{"compound": "MgPo(BO3)2", "space_group": "R-3", "method": "r²SCAN+SOC", "VB spin splitting [meV]": 0.00, "coefficient α of the SOC-induced valence-band spin splitting [eV Å]": 0.00, "conduction-band spin splitting [meV]": 0.00, "spin-splitting parameter α of the conduction band [eV Å]": 0.00}
{"compound": "VNiRuRh", "space_group": "Pmmm", "method": "r²SCAN", "n(V 3d) per atom summed over filled states": 3.8, "barycentre of the filled part of the V 3d band referenced to the Fermi energy [eV]": -2.55, "n(Ni 3d) per atom summed over filled states": 8.7, "barycentre of the filled part of the Ni 3d band referenced to the Fermi energy [eV]": -2.27, "n(Ru 4d) per atom summed over filled states": 7.3, "barycentre of the filled part of the Ru 4d band referenced to the Fermi energy [eV]": -2.99}